| Crystal | Space group | System | measured | Functional | Remark | Result |
|---|---|---|---|---|---|---|
| trigonal BiPtBaO6 | P312, no. 149 | - | - | HSE03+SOC | - | density of states within about 0.4 eV of the Fermi level 0.298 states/eV per atom |
| orthorhombic Ga4SrBaO8 | Imm2, no. 44 | point defect Pb_{Ga}, 1/8 substitution | - | GW (G₀W₀@r2SCAN) | - | calculated gap between filled and empty levels 2.009 eV |
| AuAlClBr3 | P1 | - | - | DFT-LDA | doubtful: it includes the strain energy of another functional's geometry | formation energy -0.99 eV/atom |
| tetragonal Ti6C2N(100) surface | P4_2/mnm, no. 136 | 9.9 Å slab | - | r2SCAN meta-GGA | - | surface energy 2.91 J/m2 |
| tetragonal ZnCo2Ge(110) surface | P4/mmm, no. 123 | 8.0 Å slab | - | r2SCAN+rVV10 | - | density of states within about 0.2 eV of the Fermi level 0.756 states/eV per atom |
| cubic TiS2 | Fd-3m | - | TiS2 (1T, P-3m1): band gap 0.17 eV | HSE06 hybrid DFT | - | calculated widest gap near the Fermi level 0.251 eV; calculated gap between filled and empty levels 0.251 eV |
| monoclinic HgCd2Se2Te | Cm, no. 8 | point defect As_{Se} (site 3 of 4), 1/12 substitution | - | PET-OMat-S (machine-learned potential) | - | substitution energy 1.34 eV |
| monoclinic V2CaO6(001) surface | C2/c, no. 15 | 8.3 Å slab | - | HSE06 hybrid DFT | - | surface energy 0.56 J/m2 |
| tetragonal zircon VBiO4 | I4_1/amd, no. 141 | point defect Li_{V}, dopant: Li, 25% | - | r2SCAN meta-GGA | - | calculated widest gap near the Fermi level 0.806 eV; calculated gap between filled and empty levels 0.806 eV |
| tetragonal In2Ca4O(001) surface | I4_1/amd, no. 141 | 20.5 Å slab | - | HSE06 hybrid DFT | - | work function 3.22 eV |
| tetragonal Al5CoCr | P4/mmm, no. 123 | point defect Vac_{Cr}⁰, 28 atoms per supercell | - | MVS | - | density of states within about 0.4 eV of the Fermi level 0.346 states/eV per atom; spin polarisation near the Fermi level 1.65 %; net spin moment of the cell 10.15 μB; largest spin moment on one atom 3.327 μB |
| tetragonal Hg3STe2(100) surface | I-4m2, no. 119 | 6.7 Å slab | - | HSE06 hybrid DFT | - | calculated band gap 1.14 eV |
| Ca2Pd2Ag | Immm | (100) surface, 8.9 Å film | - | MACE-MPA-0 (machine-learned potential) | - | surface energy 0.82 J/m2 |
| orthorhombic InAuPt2La3Mg2(010) surface | Amm2, no. 38 | 6.6 Å slab | - | r2SCAN meta-GGA | - | surface energy 1.14 J/m2 |
| AlPtNi12Cu2 | I4/mmm | - | - | MACE-MPA-0 (machine-learned potential) | - | volume 11.5 Å³/atom |
| B2 MoW | - | point defect Ta_{W}, 1/16 substitution | - | r2SCAN meta-GGA | - | density of states within about 0.4 eV of the Fermi level 0.485 states/eV per atom |